First-principles data

We ran r2SCAN on rhombohedral MnV3Ta2(12-32) (R-3m) (non-spin-polarized) and found that its surface formation energy is 3.5 J/m².

We ran r2SCAN on hexagonal Ga4SiC4(0001) (P63mc) and found that its surface formation energy is 0.5 J/m².

When monoclinic NbAlO4(001) (C2/m) is calculated with r2SCAN, the surface formation energy is 0.6 J/m².

We ran PBEsol on the (001) surface of YZr2N3 (I4/mmm) and found that its surface formation energy is 1.4 J/m².

We ran RPBE on trigonal Sn2AuPd(10-10) (P-3m1) and found that its surface formation energy is 0.5 J/m².

When orthorhombic Mn8CaSr8Na7H48(100) (F222) is calculated with r2SCAN, the surface formation energy is 0.4 J/m².

We ran r2SCAN+rVV10 on orthorhombic InPtMg(011) (Pnma) and found that its surface formation energy is 1.4 J/m².

When orthorhombic Fe2GdSiC(110) (Cmcm) is calculated with r2SCAN, the surface formation energy is 2.1 J/m².

When tetragonal ZnPd15La16Sb32(101) (I-42m) is calculated with r2SCAN+rVV10, the surface formation energy is 1.0 J/m².

When the (10-3) surface of ScZrSe6 (Pm) is calculated with r2SCAN+rVV10, the surface formation energy is 0.3 J/m².

When tetragonal AlAuNi2(111) (P4/mmm) (non-spin-polarized) is calculated with r2SCAN, the surface formation energy is 1.7 J/m².

We ran r2SCAN on trigonal Al3Mn4Ti2(11-20) (P-3m1) and found that its surface formation energy is 1.7 J/m².

We ran r2SCAN+rVV10 on tetragonal CuHfSiAs(103) (P4/nmm) and found that its surface formation energy is 1.7 J/m².

When WBaO4-II(100) is calculated with r2SCAN, the surface formation energy is 0.5 J/m².

We ran r2SCAN on orthorhombic OsTi7Al16O40(011) (Fmm2) and found that its surface formation energy is 1.1 J/m².

We ran r2SCAN on the (10-17) surface of CaHfSb2 (R-3m) and found that its surface formation energy is 0.7 J/m².

When tetragonal Al2CuMn(112) (I4/mmm) is calculated with r2SCAN, the surface formation energy is 1.2 J/m².

We ran r2SCAN on hexagonal Ga2Zn2O5(21-30) (P63/mmc) and found that its surface formation energy is 1.0 J/m².

We ran r2SCAN on orthorhombic Zn5AuCa2(131) (Cmcm) and found that its surface formation energy is 0.9 J/m².

We ran r2SCAN+rVV10 on monoclinic ZrZnCuTe3(001) (C2/m) (remark: perhaps lowered by a distortion) and found that its surface formation energy is 0.3 J/m².

When rhombohedral Cd3Au2(01-12) (R-3m) is calculated with r2SCAN (remark: perhaps lowered by a distortion), the surface formation energy is 0.6 J/m².

We ran r2SCAN+rVV10 on orthorhombic Ti2HfO6(110) (Pbcn) and found that its surface formation energy is 1.4 J/m².

We ran r2SCAN on tetragonal AuAg3La20S32(100) (I-4) and found that its surface formation energy is 0.8 J/m².

We ran RPBE on the (101) surface of In5Bi3 (I4/mcm) (remark: perhaps lowered by a distortion) and found that its surface formation energy is 0.2 J/m².

When trigonal InBiTeO6(10-10) (P-31c) is calculated with r2SCAN, the surface formation energy is 1.0 J/m².

We ran r2SCAN on the (310) surface of FeCo4Al (C2/m) and found that its surface formation energy is 2.3 J/m².

When cubic ordered Hg0.75Cd0.25Te(110) (P-43m) is calculated with r2SCAN+rVV10, the surface formation energy is 0.3 J/m².

When B2 PtSc(221) is calculated with r2SCAN, the surface formation energy is 1.4 J/m².

When rhombohedral Al2ZnAg(10-11) (R3m) is calculated with r2SCAN, the surface formation energy is 1.0 J/m².

When cubic La4As3(110) (I-43d) is calculated with PBEsol, the surface formation energy is 1.0 J/m².

We ran r2SCAN on triclinic Nb8AgLi3O22(001) (P1) and found that its surface formation energy is 0.9 J/m².

When rhombohedral ScAsO3(11-20) (R3c) is calculated with r2SCAN, the surface formation energy is 0.3 J/m².